Simulation summary

HSE06 (partly with r2SCAN force constants) + T-matrix and Boltzmann transport gives interstitial Cl in 4H-SiC (P63mc) (4H polytype, charge +1, no free-carrier scattering, 1e20 defects/cm³, 300 K, relaxation-time approximation) (remark: the same calculation in r2SCAN missed its lab check on dopants that give free carriers; the defect's scattering is probably a little low) a phonon frequency (below which 50% of the heat is carried) of 2.6 THz and a phonon mean free path (below which 50% of the heat is carried) of 1700 nm.
r2SCAN + T-matrix and Boltzmann transport gives Ir_Si in diamond cubic silicon (defect charge -1, conc. 1E20 cm-3, temp. 300 K, relaxation-time approx., w/o free-carrier scattering) (remark: this method missed its lab check on dopants that give free carriers; rough, as its electronic state depends on the k-points) a phonon frequency (below which 50% of the heat is carried) of 4.5 THz and a phonon mean free path (below which 50% of the heat is carried) of 37 nm.
HSE06 (partly with r2SCAN force constants) + T-matrix and Boltzmann transport predicts that Gd_In in indium gallium zinc oxide (ZnInGaO₄) (No. 160) (ordered structure, neutral defects at 1 × 10²⁰ cm⁻³, 300 K, RTA) (remark: the same calculation in r2SCAN missed its lab check; the real, disordered material conducts heat much less well) has a phonon frequency (below which 50% of the heat is carried) of 1.7 THz and a phonon mean free path (below which 50% of the heat is carried) of 170 nm.